Formula	Space group	Case	Functional	Remark	Result
amorphous 5:1:6 indium-gallium-zinc oxide	-	O atom (neighbours Zn at 1.90 Å (which has 3 O), Zn at 1.95 Å (4 O), Zn at 1.98 Å (4 O), Zn at 2.09 Å (4 O); 2.61 Å from the defect) at an O vacancy (charge +2; the missing O was bonded to 2 In and 2 Zn; nearest metals Zn at 2.1 Å, In at 2.2 Å, In at 2.6 Å, Zn at 2.8 Å and Zn at 3.1 Å), 1 eV broadening, energy scale calibrated to ZnO's measured peak	LAK with a full core hole on r²SCAN geometries	not checked against measurements; a learned potential made the glass	peak cross-section of the O K-edge absorption (1st of 3 peaks) 1.09 Mb; peak cross-section of the O K-edge absorption (2nd of 3 peaks) 0.72 Mb; peak cross-section of the O K-edge absorption (3rd of 3 peaks) 0.37 Mb
(2×1)-reconstructed Si0.5Ge0.5(100) with each dimer atom capped by a single Cl	-	C atom (in CH3; bonded to 3 H, and to Ge of the surface) of reacted GaMe3 (split into C2H6ClGa (with Cl from the slab, on Cl) and CH3 (on Ge)), coverage 0.82 per nm²	PBEsol ΔSCF on r²SCAN+rVV10 geometries	not checked against measurements; one random arrangement of the alloy; other products may be lower	core-level C 1s binding-energy shift (relative to C bonded to 3 H and Ga in gaseous GaMe3) -0.31 eV
O at an interstitial site in amorphous In-Ga-Zn oxide (In:Ga:Zn = 2:1:2 at. ratio)	-	at a site where it rests at charge 0 as a peroxide ion, with O bonded to Zn at 1.94 Å, Zn at 1.95 Å, and O bonded to Ga at 1.90 Å, Zn at 2.10 Å	r2SCAN meta-GGA	a learned potential made the glass; not checked against measurements, and a related check on crystals missed; one site in one model; includes a lasting rearrangement of the glass	transition level above valence band (0/-2) 0.62 eV
monoclinic ZrO2	P21/c	Ge on Zr's site next to La on Zr's site, charge 0, spin 1/2, about C1 symmetry, nucleus: Zr with 7 O at 2.02 to 2.37 Å, 2.13 Å from the atom with the most spin	HSE06 hybrid DFT	a lower, rearranged state exists	quadrupole coupling eQVzz/h of ⁹¹Zr -42.1 MHz; field-gradient asymmetry η 0.59; net spin on the atom (in its Voronoi cell) -0.018 electrons; net s spin on the atom (in its PAW sphere) -0.003 electrons; net p spin on the atom (in its PAW sphere) -0.001 electrons; net d spin on the atom (in its PAW sphere) -0.013 electrons
SiO2 on Si(001) (model 3)	-	Si atom (bonded to 1 H at 1.69 Å and 4 Si at 2.34 to 2.49 Å; bonded to the added H; 7.8 Å into the Si from the other interface) at interstitial H (charge -1; 8.9 Å into the Si from the interface) in a stack	HSE06 hybrid DFT	one small model of the interface	intrinsic-atomic-orbital (IAO) charge of Si (ground state) 0.08 e
diffusion of the pair of substitutional B and a vacancy on Si sites along the coincidence interface of tetragonal MoSi2(110) with Ti-terminated TiN(111)	-	matched at 4:9 surface cells, rotated by 0.1°, TiN strained by 0.9% and 0.6%	r2SCAN meta-GGA	this method missed its lab check; an idealized interface	migration barrier (along [-111]) 2.27 eV; migration barrier (in the plane, perpendicular to [-111]) 2.27 eV; migration barrier in the easiest direction minus the bulk's 1.65 eV; migration barrier in the easiest direction minus the bulk's, plus the segregation energy -0.11 eV
amorphous 5:1:3 indium-gallium-zinc oxide	-	O atom (bonded to 2 In and 2 Zn; 3.09 Å from the defect) at an O vacancy holding one H (charge +1; as H on metal; the missing O was bonded to 1 In, 1 Ga and 1 Zn; nearest metals Ga at 1.7 Å, Zn at 1.8 Å, In at 2.3 Å, Zn at 3.4 Å and In at 3.5 Å)	r2SCAN meta-GGA	not checked against measurements; a learned potential made the glass; without the cell's charged background, about 0.2 eV higher per unit of positive charge; with the core hole its sign may differ	initial-state O 1s binding-energy shift (relative to its element's mean in the defect-free film) 0.29 eV; initial-state O 1s binding-energy shift (relative to the same atom without the defect) 0.07 eV
zinc-blende AlP	F-43m	B on P's site, neutral, 2 unpaired electrons	r2SCAN meta-GGA	rough, as its electronic state depends on the k-points	on-site force constant of B (softest direction) 5.1 eV/Å²; on-site force constant of B (intermediate direction) 5.4 eV/Å²; on-site force constant of B (stiffest direction) 10.4 eV/Å²
Al7BN8	Cm	Pd(B), an ordered alloy	DD-RSH-CAM	-	lowest stable charge -3 e
amorphous 3:1:2 indium-gallium-zinc oxide	-	metal with a share of the trapped electrons at an O vacancy holding one H (charge -1; with two electrons trapped on metals)	LAK on r²SCAN geometries	such values missed their lab check, which had only other elements; a learned potential made the glass; most sites may ionize in a larger cell; some sites aren't minima in HSE06; some sites include a lasting rearrangement of the glass; most sites are probably less stable than at charge +1	size of the quadrupole coupling C_Q of ¹¹⁵In (mean over the 4 sites where it's bonded to 4 O and 1 H) 269 MHz; size of the quadrupole coupling C_Q of ¹¹⁵In (mean over the 7 sites where it's bonded to 5 O) 245 MHz
aluminium nitride	-	(Li(Al) + Ti(Al)) complex, charge -2, spin 1/2, about Cs symmetry, nucleus: Ti with 4 N at 1.86 to 2.16 Å, part of the defect and with the most spin	r²SCAN on HSE06 geometries	not checked against measurements	quadrupole coupling eQVzz/h of ⁴⁷Ti 26.4 MHz
*CH3CH(CH3)OH → *CH3CH(CH3)O + *H on N(CH3)2*-precovered Mo(110), 4.5 N(CH3)2* nm⁻²	-	1.12 nm² cell	RPBE//rev-vdW-DF2	the layer rearranges into a higher form than its reference, and a lower one may exist; any barrier to entering the layer is left out	energy of the transition state relative to the gas-phase reactant 1.81 eV
fluorinated (-111) surface of monoclinic HfO2 with 18.3 F atoms per nm²	-	ligand transfer F* + CCl4 → Cl* + CFCl3, which hands Cl to a top Hf atom (originally bonded to 5 F and 3 O), 1.31 nm² cell	ωB97M-V//r²SCAN+rVV10	not checked against measurements; other bonds change too; the product has a lower form; the starting site has a lower form; the surface is metastable, as it has a lower form	reaction energy (from the separated reactants to the separated products) 1.01 eV; desorption energy of the gaseous product 0.66 eV
Ga-site vacancy close to the Al2O3/In0.5Ga0.5As(001) interface (As-terminated substrate)	-	5.4 Å into the In0.5Ga0.5As from interface 1, the upper As-terminated (001) face of In0.5Ga0.5As against Al2O3, at a site bonded to 4 As	HSE06 hybrid DFT	one site in one model; one charge is only metastable; the defect moves or rebonds away from this site; not converged with the cell's size; this method missed its lab check	transition level above valence band of In0.5Ga0.5As (+1/0) 0.84 eV; transition level below conduction band of In0.5Ga0.5As (+1/0) -0.32 eV; transition level above valence band of amorphous Al2O3 (+1/0) 4.90 eV; transition level below conduction band of amorphous Al2O3 (+1/0) 0.53 eV
wurtzite BeO	P63mc	N migration by the interstitial mechanism, path: the lowest for long-range travel, charge -3	r2SCAN meta-GGA	it may have changed its form; not checked against measurements	migration barrier at -2% biaxial strain in the (001) plane 2.944 eV
aluminium	Fm-3m	He(i) diffusion, at the highest saddle for diffusion in three dimensions, He next to 4 Al	r2SCAN meta-GGA	-	Bader charge of He -0.22 e; Bader volume of He 5.3 Å³
low-cristobalite SiO2(101) carrying 4.9 single (Q³) SiOH groups per 100 Å²	-	reaction O-Al(OMe)2* + H2O → O-Al(OH)(OMe)* + MeOH (co-reactant's ligand exchange; following O-H* + Al(OMe)3 → O-Al(OMe)2* + MeOH; the grafted Al is bonded to one O and one OH of the surface), 1.63 nm² cell	HSE06-D3(BJ)//r²SCAN+rVV10 with a CCSD(T) cluster correction	r2SCAN+rVV10 missed its lab check on barriers; the path ends above the lowest product, and the step's own rise may be far lower	overall barrier (largest rise from any state to a later one, desorption included) 2.03 eV
single ruthenium adatom on the silicon (100)-(2×1) surface with one hydrogen atom bonded to every dimer atom	-	including any reaction with the surface	r²SCAN+rVV10	this method missed its lab check; an atom lies within the surface; it reacts with the surface, and a lower structure may well be missing	binding energy against the free atom (positive if bound) 5.01 eV
zinc-blende ZnS	-	Sc(Zn)	r2SCAN meta-GGA	-	Bader charge of the Sc atom (defect charge +1) 1.85 e
magnesium monoxide	-	Tc(Mg), net spin 1 μB at charge 0 and 0 μB at charge -1	HISS	this method missed its lab check	transition level above valence band (0/-1) 5.97 eV; transition level below conduction band (0/-1) 1.84 eV
fluorinated bixbyite Y2O3(111) (3.1 bridging F/nm²) after adsorption of 3.1 HF/nm²	-	removal of one surface atom as H2O(g), 1.94 nm² cell	RPBE//r²SCAN+rVV10	not checked against measurements; a rebuilt layer, which a real surface needn't reach; an upper bound	removal energy (at the easiest site found, with any ligands taken from the surface) 0.95 eV
amorphous In-Ga-Zn oxide (In:Ga:Zn = 3:2:1)	-	O atom (bonded to 1 In and 2 Ga; 3.25 Å from the defect) at an O vacancy (charge 0; the missing O was bonded to 3 In; nearest metals In at 1.7 Å, In at 2.0 Å, In at 2.3 Å, Ga at 3.0 Å and Ga at 3.5 Å)	r2SCAN meta-GGA	not checked against measurements; a learned potential made the glass; with the core hole its sign may differ	initial-state O 1s binding-energy shift (relative to its element's mean in the defect-free film) 0.05 eV; initial-state O 1s binding-energy shift (relative to the same atom without the defect) 0.09 eV
H-terminated Ge(100)-(2×1) (one H per dimer atom)	-	band of the Ge-H stretch of GeH bonded to three Ge (one mode per cell) at the reacting site before the step Ge-H* + Hf(NEtMe)4 → Ge-NEtMe* + HfH(NEtMe)3, 1.3 nm² cell	r²SCAN+rVV10	-	mean length of the stretching bonds 1.541 Å; Cartesian force constant between the bond's two atoms (along the bond) 15.0 eV/Å²
single Ni atom adsorbed on Cu(110) at a biaxial strain of −1.5%	-	-	transition-state theory on RPBE with r²SCAN+rVV10's prefactor	not checked against measurements; the prefactor is assumed, and may be tenfold off	rate per path of exchange with a surface atom (25 °C) 3.8e+08 s⁻¹; rate per path of exchange with a surface atom (100 °C) 2.6e+09 s⁻¹; rate per path of exchange with a surface atom (250 °C) 2.3e+10 s⁻¹; rate per path of exchange with a surface atom (400 °C) 7.6e+10 s⁻¹